Simulation summary

| Compound | Space group | Case | Functional | Result | measured |
|---|---|---|---|---|---|
| Zn4Se3S | R3m, No. 160 | - | HSE06 | computed least direct gap 2.48 eV; computed band gap with spin-orbit coupling 2.34 eV | - |
| VW4Ge2Si | I4/mcm, No. 140 | (2 1 1) surface | PBEsol | work function 4.61 eV | - |
| Ba2Si2Te | Fd-3m | - | HSE06 | computed least direct gap 1.50 eV; computed band gap with spin-orbit coupling 1.45 eV | - |
| BaIrSi3 | I4mm | - | r2SCAN | density 7.09 g/cm³; energy above competing phases 66 meV/atom; cohesive energy 5.19 eV/atom; states at Fermi level 0.34 per eV per atom | - |
| TiAlB4 | P6/mmm, No. 191 | - | r2SCAN | density 3.84 g/cm³; energy above competing phases 71 meV/atom; cohesive energy 6.03 eV/atom; states at Fermi level 0.28 per eV per atom | - |
| BaSrTeO5 | Pnma, No. 62 | - | r2SCAN | bulk modulus 95 GPa | - |
| phenacite-type Ge3N4 | - | - | r²SCAN (on a learned potential's structures, which DFT didn't relax again where its forces were small, with any size correction from that potential's own relaxations) | migration barrier for interstitial Cu along the easiest path 0.26 eV | - |
| WAl3 | C2/m, No. 12 | - | r2SCAN | volume 15.2 Å³ per atom | - |
| Mg3HgS2Cl4 | C2/m, No. 12 | - | HSE06 | net magnetic moment 0.00 μB per atom | - |
| alpha-Ta3Ge | - | - | r2SCAN | density 14.79 g/cm³; energy above competing phases 19 meV/atom; cohesive energy 7.25 eV/atom; states at Fermi level 0.61 per eV per atom | density 14.83 g/cm³ (Fe3P type, X-ray density, X-ray powder diffraction) |
| Ni2Pd4Cu3In3 | P-1, No. 2 | - | r2SCAN | density 10.28 g/cm³; energy above competing phases 62 meV/atom; cohesive energy 3.99 eV/atom; states at Fermi level 0.23 per eV per atom | - |
| AgInSiS4 | I-4, No. 82 | - | r2SCAN | formation energy -0.66 eV per atom | - |
| Hf2TeSe3 | C2/m | - | r²SCAN+rVV10 | computed band gap 0.47 eV | - |
| LiNi2Sn2 | P-3m1, No. 164 | - | r2SCAN | density 7.35 g/cm³; energy above competing phases 43 meV/atom; cohesive energy 3.69 eV/atom; states at Fermi level 0.33 per eV per atom | - |
| H6SiC2P2O6 | P6_3, No. 173 | - | r²SCAN+rVV10 | formation energy -1.43 eV per atom | - |
| BaEuO2 | R-3m, No. 166 | - | r2SCAN | volume 18.3 Å³ per atom | - |
| ScHfAl | Cmmm, No. 65 | spin-paired calculation | r2SCAN | density 6.76 g/cm³; cohesive energy 4.92 eV/atom; states at Fermi level 1.084 per eV per atom | - |
| Ta36TlSi17C18 | P-6m2, No. 187 | - | r2SCAN | bulk modulus 232 GPa | - |
| Ag3Ir4O14 | R-3m, No. 166 | - | r2SCAN | density 8.63 g/cm³; energy above competing phases 58 meV/atom; cohesive energy 4.21 eV/atom; states at Fermi level 0.53 per eV per atom | - |
| NiCoTe4 | P2/m, No. 10 | - | r2SCAN | density 7.62 g/cm³; energy above competing phases 43 meV/atom; cohesive energy 3.24 eV/atom; states at Fermi level 0.43 per eV per atom | - |
| SrCa3Cu4N4 | Imm2, No. 44 | - | HSE06 | computed least direct gap 1.50 eV; computed band gap with spin-orbit coupling 0.67 eV | - |
| Cu3Al4AsS6 | R3, No. 146 | - | r2SCAN | net magnetic moment 0.00 μB per atom | - |
| Ti5C4N | R-3m | - | r2SCAN | formation energy -1.19 eV per atom | - |
| Sr6Ca3Sn7Se16 | Pm-3n, No. 223 | - | r²SCAN+rVV10 | net magnetic moment 0.00 μB per atom | - |